First-principles data

Formula; Case; Theory; Remark; Result
RhCl(CO)2(ads) → RhCl(CO)(ads) + CO(ads) on Cl-covered Rh(111), initial Cl coverage 6.0 atoms nm⁻²; surface cell area 1.01 nm²; harmonic transition-state theory on optB88-vdW//rev-vdW-DF2; "the same calculation in rev-vdW-DF2 missed its lab check on clean surfaces' barriers; an adsorbed state may be short-lived; may be too fast, as any rise to the separated fragments isn't counted"; "lg(k_fwd/s⁻¹) at 200 °C 7.6; lg(k_fwd/s⁻¹) at 300 °C 8.6; lg(k_fwd/s⁻¹) at 400 °C 9.2"
surface reaction WOCl_ads → WO_ads + Cl_ads on single-crystal W(110); -; harmonic transition-state theory on rev-vdW-DF2; this method missed its lab check on barriers; "lg(k_fwd/s⁻¹) at 200 °C 5.1; lg(k_fwd/s⁻¹) at 300 °C 6.4; lg(k_fwd/s⁻¹) at 400 °C 7.4; log10 of the reverse rate coefficient in s⁻¹ per surface site at 300 °C, for unit coverages of the reacting species 11.4"
dissociation of adsorbed CH2CHC into CHCHC* and H* on Al-terminated RuAl(100); -; harmonic transition-state theory on r2SCAN+rVV10//rev-vdW-DF2; the same calculation in rev-vdW-DF2 missed its lab check on barriers; "lg(k_fwd/s⁻¹) at 200 °C 1.0; lg(k_fwd/s⁻¹) at 300 °C 3.1; lg(k_fwd/s⁻¹) at 400 °C 4.6; log10 of the reverse rate coefficient in s⁻¹ per surface site at 300 °C, for unit coverages of the reacting species 8.1"
CCCC(ad) → 2 C2(ad) on RuSi(110) (CsCl type, Ru/Si-terminated); -; harmonic transition-state theory on optB88-vdW//rev-vdW-DF2; "the same calculation in rev-vdW-DF2 missed its lab check on barriers; the surface itself rearranges"; "lg(k_fwd/s⁻¹) at 200 °C 1.3; lg(k_fwd/s⁻¹) at 300 °C 3.3; lg(k_fwd/s⁻¹) at 400 °C 4.8"
I-precovered Ru(0001) (5.9 × 10¹⁴ I cm⁻²): H2* → 2 H*; surface cell area 1.02 nm²; harmonic transition-state theory on r2SCAN+rVV10//rev-vdW-DF2; the same calculation in rev-vdW-DF2 missed its lab check on clean surfaces' barriers; "lg(k_fwd/s⁻¹) at 200 °C 13.0; lg(k_fwd/s⁻¹) at 300 °C 13.1; lg(k_fwd/s⁻¹) at 400 °C 13.1; log10 of the reverse rate coefficient in s⁻¹ per surface site at 300 °C, for unit coverages of the reacting species 11.6; decadic logarithm of the reactive sticking coefficient at 300 °C in the absence of blocking by the layer 0.0"
reaction Ir(Me-amd)(CO)* → Ir(CO)* + Me-amd* on Si-terminated IrSi(011) (axes b < a < c); Me-amd: N,N'-dimethylacetamidinate; harmonic transition-state theory on RPBE//rev-vdW-DF2; -; "lg(k_fwd/s⁻¹) at 200 °C 5.4; lg(k_fwd/s⁻¹) at 300 °C 6.5; lg(k_fwd/s⁻¹) at 400 °C 7.4; log10 of the reverse rate coefficient in s⁻¹ per surface site at 300 °C, for unit coverages of the reacting species 4.3"
surface reaction Mo(CH2CHCH2)4_ads → Mo(CH2CHCH2)3(CH2CHCH)_ads + H_ads on single-crystal Mo(110); -; harmonic transition-state theory on rev-vdW-DF2; "this method missed its lab check on barriers; the barrier may be too low, as DFT didn't follow the whole path"; "lg(k_fwd/s⁻¹) at 200 °C 7.9; lg(k_fwd/s⁻¹) at 300 °C 8.7; lg(k_fwd/s⁻¹) at 400 °C 9.4; log10 of the reverse rate coefficient in s⁻¹ per surface site at 300 °C, for unit coverages of the reacting species -30.1; log10 γ at 300 °C, γ = reaction probability per gas-surface collision 0.0"
the reaction cyclo[CH(SiI3)CHCHCHCH]* → cyclo[CH(SiI2)CHCHCHCH]* + I* on Si-terminated MnP-type RhSi(011) (axes b < a < c); -; harmonic transition-state theory on rev-vdW-DF2; "this method missed its lab check on barriers; the barrier may be too low, as DFT didn't follow the whole path"; "lg(k_fwd/s⁻¹) at 200 °C 6.6; lg(k_fwd/s⁻¹) at 300 °C 7.7; lg(k_fwd/s⁻¹) at 400 °C 8.5; log10 of the reverse rate coefficient in s⁻¹ per surface site at 300 °C, for unit coverages of the reacting species -11.4; log10 γ at 300 °C, γ = reaction probability per gas-surface collision 0.0"
the reaction H2* → 2 H* on Ir(111) precovered with 7.8 F per nm²; 1.03 nm² cell; harmonic transition-state theory on RPBE//rev-vdW-DF2; an adsorbed state may be short-lived; "lg(k_fwd/s⁻¹) at 200 °C 12.8; lg(k_fwd/s⁻¹) at 300 °C 12.9; lg(k_fwd/s⁻¹) at 400 °C 13.0"
reaction Al(C2H5)3* + Ti(N(CH3)2)2Cl2* → Al(C2H5)3Cl* + Ti(N(CH3)2)2Cl* on Al-terminated γ-TiAl(110); -; harmonic transition-state theory on RPBE//rev-vdW-DF2; "close to its periodic image, so may depend on the cell's size; further bonds break past the saddle"; "log10(kf/s⁻¹) at 200 °C, per site at unit coverages 0.4; log10(kf/s⁻¹) at 300 °C, per site at unit coverages 2.6; log10(kf/s⁻¹) at 400 °C, per site at unit coverages 4.1; log10 of the reverse rate coefficient in s⁻¹ per surface site at 300 °C, for unit coverages of the reacting species -3.2"
H2O + F → HF + OH reaction with all species adsorbed on Cu(111); -; harmonic transition-state theory on optB88-vdW//rev-vdW-DF2; "the same calculation in rev-vdW-DF2 missed its lab check on barriers; a lower minimum lies just before the saddle"; "log10(kf/s⁻¹) at 200 °C, per site at unit coverages 10.5; log10(kf/s⁻¹) at 300 °C, per site at unit coverages 10.8; log10(kf/s⁻¹) at 400 °C, per site at unit coverages 11.1"
the reaction CH3CH(CH3)NCCH2* → CH3C(CH3)NCCH2* + H* on Si-terminated NiSi2(111); -; harmonic transition-state theory on r2SCAN+rVV10//rev-vdW-DF2; the same calculation in rev-vdW-DF2 missed its lab check on barriers; "lg(k_fwd/s⁻¹) at 200 °C 4.6; lg(k_fwd/s⁻¹) at 300 °C 6.0; lg(k_fwd/s⁻¹) at 400 °C 7.0; log10 of the reverse rate coefficient in s⁻¹ per surface site at 300 °C, for unit coverages of the reacting species 7.8; log10 γ at 300 °C, γ = reaction probability per gas-surface collision 0.0"
elementary step CHCC* → CH* + C2* on Ni-terminated δ-phase Ni2Si(100) (b < a < c setting); -; harmonic transition-state theory on RPBE//rev-vdW-DF2; -; "lg(k_fwd/s⁻¹) at 200 °C -2.8; lg(k_fwd/s⁻¹) at 300 °C 0.0; lg(k_fwd/s⁻¹) at 400 °C 1.9; log10 of the reverse rate coefficient in s⁻¹ per surface site at 300 °C, for unit coverages of the reacting species 4.1"
reaction AlH2(Cp)* → AlH2* + (Cp)* on Al/Rh-terminated RhAl(110); -; harmonic transition-state theory on optB88-vdW//rev-vdW-DF2; the same calculation in rev-vdW-DF2 missed its lab check on barriers; "lg(k_fwd/s⁻¹) at 200 °C 10.6; lg(k_fwd/s⁻¹) at 300 °C 11.1; lg(k_fwd/s⁻¹) at 400 °C 11.5; log10 of the reverse rate coefficient in s⁻¹ per surface site at 300 °C, for unit coverages of the reacting species 10.2; log10 γ at 300 °C, γ = reaction probability per gas-surface collision 0.0"
the reaction CH3CH(CH3)NH* → CH3CH(CH3)N* + H* on Al/Ni-terminated NiAl(110); -; harmonic transition-state theory on optB88-vdW//rev-vdW-DF2; the same calculation in rev-vdW-DF2 missed its lab check on barriers; "lg(k_fwd/s⁻¹) at 200 °C 5.3; lg(k_fwd/s⁻¹) at 300 °C 6.7; lg(k_fwd/s⁻¹) at 400 °C 7.7; log10 of the reverse rate coefficient in s⁻¹ per surface site at 300 °C, for unit coverages of the reacting species 3.6"
Al(N(CH3)2)I2* decomposition to Al(N(CH3)2)I* + I* over the Al/Sc-terminated (111) surface of Al3Sc; -; harmonic transition-state theory on r2SCAN+rVV10//rev-vdW-DF2; the same calculation in rev-vdW-DF2 missed its lab check on barriers; "lg(k_fwd/s⁻¹) at 200 °C 10.8; lg(k_fwd/s⁻¹) at 300 °C 11.1; lg(k_fwd/s⁻¹) at 400 °C 11.3; log10 of the reverse rate coefficient in s⁻¹ per surface site at 300 °C, for unit coverages of the reacting species 9.6; log10 γ at 300 °C, γ = reaction probability per gas-surface collision 0.0"
reaction Hf(N(CH3)2)N* → HfN* + N(CH3)2* on Hf/N-terminated HfN(100); -; harmonic transition-state theory on RPBE//rev-vdW-DF2; the program warned about an electronic state; "lg(k_fwd/s⁻¹) at 200 °C 4.0; lg(k_fwd/s⁻¹) at 300 °C 5.6; lg(k_fwd/s⁻¹) at 400 °C 6.6; log10 of the reverse rate coefficient in s⁻¹ per surface site at 300 °C, for unit coverages of the reacting species 6.3"
dissociation step Mo(HCl)(NH)Cl3(ad) → Mo(NH)Cl3(ad) + HCl(ad) on β-Mo2N(001) with mixed Mo/N termination; -; harmonic transition-state theory on r2SCAN+rVV10//rev-vdW-DF2; "the same calculation in rev-vdW-DF2 missed its lab check on barriers; only an estimate, as no saddle converged"; "lg(k_fwd/s⁻¹) at 200 °C 8.0; lg(k_fwd/s⁻¹) at 300 °C 8.8; lg(k_fwd/s⁻¹) at 400 °C 9.4"
H transfer from adsorbed SiH2N(C(CH3)(NCH(CH3)2))(CH(CH3)2) to the Co/Si-terminated CoSi(100) surface (forming SiHN(C(CH3)(NCH(CH3)2))(CH(CH3)2)* and H*); -; harmonic transition-state theory on rev-vdW-DF2; this method missed its lab check on barriers; "lg(k_fwd/s⁻¹) at 200 °C 10.7; lg(k_fwd/s⁻¹) at 300 °C 11.1; lg(k_fwd/s⁻¹) at 400 °C 11.4; log10 of the reverse rate coefficient in s⁻¹ per surface site at 300 °C, for unit coverages of the reacting species 12.3"
reaction Ti(CH3)2(Cp)* → Ti(CH3)(Cp)* + CH3* on Al-terminated Al3Ti(110); -; harmonic transition-state theory on r2SCAN+rVV10//rev-vdW-DF2; "the same calculation in rev-vdW-DF2 missed its lab check on barriers; may include the slab's own magnetism"; "lg(k_fwd/s⁻¹) at 200 °C 11.7; lg(k_fwd/s⁻¹) at 300 °C 11.9; lg(k_fwd/s⁻¹) at 400 °C 12.1; log10 of the reverse rate coefficient in s⁻¹ per surface site at 300 °C, for unit coverages of the reacting species 11.4"
the reaction SiF3CH3* → SiF2CH3* + F* on Si-terminated C49-TiSi2(021) (axes a < c < b); -; harmonic transition-state theory on RPBE//rev-vdW-DF2; DFT didn't follow the whole path; "lg(k_fwd/s⁻¹) at 200 °C 0.5; lg(k_fwd/s⁻¹) at 300 °C 2.4; lg(k_fwd/s⁻¹) at 400 °C 3.8; log10 of the reverse rate coefficient in s⁻¹ per surface site at 300 °C, for unit coverages of the reacting species 4.2; log10 γ at 300 °C, γ = reaction probability per gas-surface collision -14.0"
dissociation of adsorbed SiBr3Cl into SiBr3* and Cl* on Si-terminated TaSi2(10-12); -; harmonic transition-state theory on RPBE//rev-vdW-DF2; "only an estimate, as no saddle converged; the reactant is unbound in this method, so this means little"; "lg(k_fwd/s⁻¹) at 200 °C 2.0; lg(k_fwd/s⁻¹) at 300 °C 3.8; lg(k_fwd/s⁻¹) at 400 °C 5.1"
dissociation of adsorbed NbCl3 into NbCl2* and Cl* on Si-terminated NbSi2(10-12); -; harmonic transition-state theory on optB88-vdW//rev-vdW-DF2; "the same calculation in rev-vdW-DF2 missed its lab check on barriers; the surface itself rearranges"; "lg(k_fwd/s⁻¹) at 200 °C 8.2; lg(k_fwd/s⁻¹) at 300 °C 9.0; lg(k_fwd/s⁻¹) at 400 °C 9.6; log10 of the reverse rate coefficient in s⁻¹ per surface site at 300 °C, for unit coverages of the reacting species 9.3"
surface reaction CH3CH2CHC_ads → CH3CHCHC_ads + H_ads on single-crystal Ni(111); -; harmonic transition-state theory on RPBE//rev-vdW-DF2; -; "lg(k_fwd/s⁻¹) at 200 °C 3.2; lg(k_fwd/s⁻¹) at 300 °C 4.9; lg(k_fwd/s⁻¹) at 400 °C 6.1; log10 of the reverse rate coefficient in s⁻¹ per surface site at 300 °C, for unit coverages of the reacting species 7.5"